First-principles data

| Formula | Symmetry | System | Method | Remark | Result |
|---|---|---|---|---|---|
| Ag-Cu compound AgCu3 | P4/mmm | - | GGA-PBEsol | doubtful | average band velocity magnitude at EF 9.039 10⁵ m/s |
| (10-10) hexagonal Ti3Sn surface | - | thickness t = 10.1 Å | GGA-PBEsol | - | DOS within ~0.2 eV of EF 1.439 states/eV per atom |
| Mg-Y-Sc compound MgY2Sc | P4mm | (110)-oriented surface, thickness t = 14.9 Å | PET-OMat-S (machine-learned potential) | - | γ_surf 0.85 J/m^2 |
| CoRhAs2S2 | P21 | - | MACE-MPA-0 (machine-learned potential) | - | shear modulus (VRH average) 92.92 GPa; VRH Young's modulus 231.4 GPa; max. Γ phonon freq. (computed cell) 339.8 cm-1; ΔE_mix vs. P213 RhAsS and P213 CoAsS 14.50 meV atom⁻¹; νH 0.245; isotropic aggregate VP 6.461 km s⁻¹ |
| cobalt rhodium fluoride CoRhF6 | R-3 | (11-20)-oriented surface, thickness t = 5.0 Å | HISS | doubtful: this k-mesh is coarse for a metal | EA 6.58 eV |
| FeAl | Pm-3m | Hg substituting for Al, 12.5% Hg | r²SCAN | doubtful: the cells may be in different spin or electronic states, so their differences needn't come from the stated change | DOS within ~0.4 eV of EF 1.076 states/eV per atom; spin polarisation near the Fermi level -71.89 % |
| AlBN2 | Imm2 | Zn substituting for B (site 1 of 3), 12.5% Zn | HSE06+D3(BJ) | doubtful: the cells may differ in a second way, such as a distortion that only some of them made, so their differences needn't come from the stated change | calculated largest gap near EF 2.538 eV |
| cesium potassium rhodium fluoride Cs2KRhF6 | Fm-3m | (110)-oriented surface, thickness t = 9.6 Å | HSE | - | calculated minimum direct band gap 4.223 eV |
| Ca-Au compound Ca3Au4 | R-3 | Zn_Au defect (site 1 of 3), 1 of 16 replaced | GAM | doubtful: it includes the strain energy of another functional's geometry | energy of substitution 1.02 eV |
| Ce-Ni-Sn compound Ce2Ni2Sn | Immm | (001)-oriented surface, thickness t = 7.7 Å | GGA-PBEsol | - | ⟨dNN⟩ 2.673 Å; film thickness measured between the outermost atomic centers 6.612 Å; smallest interatomic separation 2.468 Å |
| Sr3BeN2O | P4/mmm | - | GGA-PBEsol | without LO-TO splitting | highest-frequency Γ mode without LO–TO splitting 1202 cm-1 |
| Ag2PO4 | Fddd | (001) surface, 5.9 Å film | HSEsol | - | DOS within ~0.2 eV of EF 0.315 states/eV per atom |